[HSE06] VRhGe [F-43m]: elastic constant C44 = 86.12 GPa, Poisson's ratio (Hill average) = 0.339, longitudinal speed of sound in a polycrystal = 6.007 km/s, transverse speed of sound in a polycrystal = 2.962 km/s, elastic Debye temperature = 395.1 K